DFT results

HSE12 run on FePO₄ (iron(III) phosphate) (space group P1̄), Liᵢ (q = 0), 36-atom simulation cell finished: calculated widest band gap in the vicinity of the Fermi level = 1.733 eV, calculated gap between the highest occupied and lowest unoccupied levels = 0.847 eV, total spin moment per cell = 1 Bohr magnetons, maximum site-projected spin moment = 4.182 Bohr magnetons
PBEsol run on RuIr2Co (space group I4/mmm), (100) surface, 5.6 Å film (remark: doubtful: the cells may be in different spin or electronic states, so their differences needn't come from the stated change) finished: spin polarization near EF = -3.88 %, maximum site-projected spin moment = 1.209 Bohr magnetons
r2SCAN run on HfZrIr₂W₂ (space group Imm2) finished: formation energy from the elements = -0.51 eV atom⁻¹
r2SCAN+SOC run on ZrNb₂CN₂ (space group P3̄m1) finished: average DOS within approximately ±0.2 eV of the Fermi level = 0.387 states/eV per atom
r2SCAN run on GaAl₂As₃ (101̄0) surface (space group P6₃mc), d_slab = 3.5 Å finished: VBM depth below vacuum = 5.78 eV
PBEsol run on Cu2GeS3 (space group Imm2), (100) surface, 5.6 Å film finished: E_vac − E_CBM = 5.05 eV
r2SCAN run on Sc5GaN6 (space group C2/m), neutral Sc vacancy (site 1 of 3), 36-atom cell, from the pure elements finished: E_f = 9.99 eV
MACE-MPA-0 (machine-learned potential) run on Cd₂ZnSSe₂ (space group Cmc2₁), Cu_Zn, substitution level 1/6 finished: ΔE_sub = 1.13 eV